Simulation summary

Q: What does TM give for SrAuLiSi₂ (space group I4̄m2, no. 119)?
A: The N(E) within ~0.2 eV of E_F is 0.333 states/eV per atom.

Task: estimate the r2SCAN meta-GGA result for TaMoAuPt (space group Pmmm).
Answer: N(E) within ~0.2 eV of E_F 0.847 states/eV per atom and ⟨v_F⟩ 3.628 10⁵ m/s

Q: What does MEAM (force field) give for VPt (space group P4/mmm, no. 123) ([001] axis strained uniaxially by +1%)?
A: The wavenumber of the lowest-lying optical phonon at the Brillouin zone centre (negative if imaginary) is 216.0 1/cm.

Q: What does PET-OMAD-S (machine-learned potential) give for Al2NP (space group Pmn21)?
A: The wavenumber of the lowest-lying optical phonon at the Brillouin zone centre (negative if imaginary) is 112.2 1/cm, the average κ_L at 300 K is 29.70 W m-1 K-1 and the isotopically pure lattice thermal conductivity κ_pure at 300 K, averaged over x, y and z is 29.71 W m-1 K-1.